## clean (110) surface of molybdenum, surface Mo atom (bonded to 10 Mo, and to 2 Cl of the adsorbate; 0.1 Å above the adsorbate-free surface's top heavy atom) beside reacted SiCl2 (split into Si (on Mo) and 2 × Cl (on Mo)), surface concentration Γ = 0.89 nm⁻²
PBEsol ΔSCF on r²SCAN+rVV10 geometries results
remark: its lab check passed, but had no case like this; other products may be lower
binding energy of the Mo 3d5/2 photoemission line (zero at the Fermi level, calibrated using one measured line): 227.82 eV
binding energy offset of the molybdenum 3d5/2 photoemission peak from the substrate's own peak: -0.08 eV